At the PBEsol level, TlSrNaCl6 (space group P312, No. 149) shows a bulk modulus of 17 GPa. At the PBEsol level, Ag2PtPdSr2Ge4 (space group C222, No. 21) shows a bulk modulus of 84 GPa. According to GAM, Ti3SnC (space group Pm-3m) has a bulk modulus of 151 GPa. According to PBEsol, BaCa3S4 (space group P4/mmm) has a bulk modulus of 55 GPa. At the PBEsol level, NbMo4Si (space group Amm2) shows a bulk modulus of 246 GPa. According to PBEsol, AlCdPSe (space group R3m, No. 160) has a bulk modulus of 68 GPa. At the PET-OMat-S (machine-learned potential) level, NiCoLaP2 (space group I-4m2, No. 119) shows a bulk modulus of 109 GPa. According to LDA, Al2ZnSc3 (space group P4/mmm, No. 123) has a bulk modulus of 88 GPa. At the MACE-MPA-0 (machine-learned potential) level, AuCuCs2Br6 (space group I4/mmm, No. 139) shows a bulk modulus of 12 GPa. According to PBEsol, Cu2NiSi (space group I4/mmm, No. 139) has a bulk modulus of 192 GPa. At the HSEsol level, ordered CdS0.25Se0.25Te0.5 (space group Cm, No. 8) shows a bulk modulus of 50 GPa. At the Stillinger-Weber (force field) level, ordered CdS0.2Se0.8 (space group I-4, No. 82) shows a bulk modulus of 55 GPa. At the PET-OMat-S (machine-learned potential) level, Ga3Ni3RuFe2Mn3 (space group Imm2, No. 44) shows a bulk modulus of 184 GPa. According to rVV10, MoNbSeTe3 (space group P3m1, No. 156) has a bulk modulus of 39 GPa. According to SevenNet-0 (machine-learned potential), Ni2CoSc3 (space group P4/mmm, No. 123) has a bulk modulus of 118 GPa. At the PET-MAD-S 1.6 (machine-learned potential) level, MgCd5SSe5 (space group R3, No. 146) shows a bulk modulus of 50 GPa. At the MACE-MPA-0 (machine-learned potential) level, ScY3Ag2 (space group P4/mmm) shows a bulk modulus of 54 GPa. According to PBEsol, PtSi3C3Sn (space group Pm, No. 6) has a bulk modulus of 160 GPa. According to LDA, InAsO4 (space group I41/amd, No. 141) has a bulk modulus of 161 GPa. According to PBEsol, ordered Sn0.1Ge0.2Si0.7 (space group R3m, No. 160) has a bulk modulus of 79 GPa. At the EAM (force field) level, Ni3Cu2Pt (space group C2/m) shows a bulk modulus of 185 GPa. According to PBEsol, RbCsSe (space group F-43m, No. 216) has a bulk modulus of 14 GPa. According to PBEsol, ordered Li0.5Na0.5AlS2 (space group I-4, No. 82) has a bulk modulus of 41 GPa. According to SevenNet-0 (machine-learned potential), Y3AlSb4 (space group R3m) has a bulk modulus of 38 GPa. According to PET-OMat-S (machine-learned potential), VTiZr2N4 (space group P3m1, No. 156) has a bulk modulus of 242 GPa. At the PBEsol level, La2VNiO6 (space group R-3) (remark: not the ground state) shows a bulk modulus of 181 GPa. According to PET-OMAD-S (machine-learned potential), BiInNb6 (space group Pm-3, No. 200) has a bulk modulus of 153 GPa. At the SevenNet-0 (machine-learned potential) level, Cd2Sb2O7 (space group C2/m, No. 12) shows a bulk modulus of 75 GPa. At the PBEsol level, AlCuPd2 (space group Cmmm, No. 65) shows a bulk modulus of 181 GPa. According to PET-OMat-S (machine-learned potential), Zn3Hg2Be2Te7 (space group R3m, No. 160) has a bulk modulus of 42 GPa. According to HSE06, W3NiTiHf (space group R3m, No. 160) has a bulk modulus of 219 GPa. According to HSE06, Ag3ScY (space group Cmcm, No. 63) has a bulk modulus of 78 GPa.